First-principles data

According to DFT (r2SCAN), AlB2-type vanadium diboride ((0001) in-plane biaxial strain of -1%) has a lowest optical phonon at the zone centre (negative if imaginary) of 488.2 cm⁻¹. According to SevenNet-l3i5+D3(BJ) (machine-learned potential), Ge2CO2 [I-4m2, tetragonal] ((001) in-plane biaxial strain of +0.5%) (remark: doubtful: it relaxed to a cell whose proportions differ from the given one's by over 8%) has a lowest optical phonon at the zone centre (negative if imaginary) of 145.0 cm⁻¹. At the DFT (PBEsol) level, NbW [Cmmm, orthorhombic] (ε_[010] = +1.5%, uniaxial) shows a lowest optical phonon at the zone centre (negative if imaginary) of 173.3 cm⁻¹. According to DFT (r2SCAN), Al3PAsSb [P3m1] has a lowest optical phonon at the zone centre (negative if imaginary) of 59.09 cm⁻¹. According to DFT (PBEsol), Pb3CdSeTe3 [Pmmm] (-3.6% uniaxial strain along [010]) has a lowest optical phonon at the zone centre (negative if imaginary) of 18.15 cm⁻¹. At the DFT (r2SCAN) level, cubic SrF2 [Fm-3m] (-0.5% biaxial strain in the (110) plane) shows a lowest optical phonon at the zone centre (negative if imaginary) of 221.7 cm⁻¹ and a mean electronic relative permittivity of 2.163. When unstrained SrF2 (fluorite, Fm-3m) is measured, the electronic permittivity is 2.07 (80 K). According to DFT (PBE), Mg2SnSiN4 [I-4] (-0.8% uniaxial strain along [001]) has a lowest optical phonon at the zone centre (negative if imaginary) of 224.2 cm⁻¹, a mean electronic relative permittivity of 5.289, a long-wavelength refractive index (mean over directions) of 2.300 and a birefringence (extraordinary less ordinary index) of 0.093. According to GFN1-xTB (tight binding), In5P2As3 [R3m, rhombohedral] has a lowest optical phonon at the zone centre (negative if imaginary) of 17.67 cm⁻¹. According to MACE-MPA-0 (machine-learned potential), hafnium titanate [I-4m2, tetragonal] (+2.4% (001) biaxial strain, out-of-plane dimension fixed) has a lowest optical phonon at the zone centre (negative if imaginary) of -229.7 cm⁻¹. At the PET-OMat-S (machine-learned potential) level, RuPdNiSi6 [P3m1, trigonal] shows a lowest optical phonon at the zone centre (negative if imaginary) of 56.47 cm⁻¹. According to PET-OMAD-S (machine-learned potential), Ta2WTiSi4 [Pmm2, orthorhombic] has a lowest optical phonon at the zone centre (negative if imaginary) of 78.36 cm⁻¹. According to PET-OMAD-S (machine-learned potential), HfTaN2 [P-6m2, hexagonal] has a lowest optical phonon at the zone centre (negative if imaginary) of 112.3 cm⁻¹. At the SevenNet-l3i5 (machine-learned potential) level, CsSbP2 [Fd-3m, cubic] shows a lowest optical phonon at the zone centre (negative if imaginary) of -123.1 cm⁻¹. According to PBE+D3(BJ), Sb2Se2Te [R-3m] (+2% biaxial strain in the (0001) plane) has a lowest optical phonon at the zone centre (negative if imaginary) of 57.84 cm⁻¹. According to PET-OMat-S (machine-learned potential), Ag3Cu3Sb2 [Pmm2, orthorhombic] has a lowest optical phonon at the zone centre (negative if imaginary) of 17.28 cm⁻¹. At the DFT (PBE) level, wurtzite indium mononitride [P6_3mc, hexagonal] ((0001) in-plane biaxial strain of -2.25%) shows a lowest optical phonon at the zone centre (negative if imaginary) of 79.90 cm⁻¹. According to DFT (r2SCAN), MgCdSSe [P3m1] (-0.8% biaxial strain in the (10-10) plane) has a lowest optical phonon at the zone centre (negative if imaginary) of 57.66 cm⁻¹, a mean electronic relative permittivity of 4.890 and a long-wavelength refractive index (mean over directions) of 2.211. At the MACE-MPA-0 (machine-learned potential) level, indium(II) selenide [I4/mcm, tetragonal] (at the lattice parameters of InTe) shows a lowest optical phonon at the zone centre (negative if imaginary) of -35.32 cm⁻¹. According to SevenNet-l3i5 (machine-learned potential), Cs2Zn3N2Te [P6/mmm, hexagonal] has a lowest optical phonon at the zone centre (negative if imaginary) of -52.62 cm⁻¹. At the DFT (PBEsol) level, CuPt-ordered In2PAs [R3m] (-1% uniaxial strain along [0001]) shows a lowest optical phonon at the zone centre (negative if imaginary) of 44.95 cm⁻¹. According to Stillinger-Weber (force field), Cd4SSe2Te [Pm] has a lowest optical phonon at the zone centre (negative if imaginary) of 66.52 cm⁻¹. At the PET-MAD-S 1.6 (machine-learned potential) level, Pt2AgZn [Pmmm, orthorhombic] ((100) in-plane biaxial strain of +1%) shows a lowest optical phonon at the zone centre (negative if imaginary) of 69.92 cm⁻¹. According to DFT (LDA), GePbC2 [P-6m2, hexagonal] has a lowest optical phonon at the zone centre (negative if imaginary) of -268.7 cm⁻¹. At the PBEsol+D3(BJ) level, RbO4Cl [F-43m, cubic] (at the lattice parameters of CsO4Cl) shows a lowest optical phonon at the zone centre (negative if imaginary) of -44.04 cm⁻¹.